Simulation summary

intermetallic MgPt2In (space group I4/mmm) was studied in SCAN+rVV10, where its density of states within about 0.2 eV of the Fermi level equals 0.196 states/eV per atom and its mean Fermi velocity equals 11.97 10⁵ m/s.

Zr4C3N (space group P4/mmm) was studied in vdW-DF-cx, where its density of states within about 0.2 eV of the Fermi level equals 0.215 states/eV per atom.